{"formula": "rhombohedral ordered Ga0.8In0.2P0.8As0.2", "sg": "R3m", "xc": "DFT (LDA)", "formation energy [eV/atom]": -0.3}
{"formula": "cubic PbSn", "sg": "Pm-3m", "xc": "DFT-r2SCAN", "calculated band gap [eV]": 0.0}
{"formula": "cubic Mg2AlTaO6", "sg": "Fm-3m", "xc": "DFT-PBE", "formation energy [eV/atom]": -2.4}
{"formula": "tetragonal KTi2CP", "sg": "P4mm", "xc": "MACE-MPA-0 (machine-learned potential)", "remark": "without LO-TO splitting", "highest zone-center phonon frequency [cm-1]": 411}